First-principles data

Within HSE06 hybrid DFT, cubic dititanium carbide is found to have a near-Fermi-level density of states (DOS, window half-width ≈ 0.4 eV) of 0.318 states/eV per atom.

CoNi2Al4 [R-3m] was studied in HSEsol, where its near-Fermi-level density of states (DOS, window half-width ≈ 0.4 eV) equals 0.169 states/eV per atom.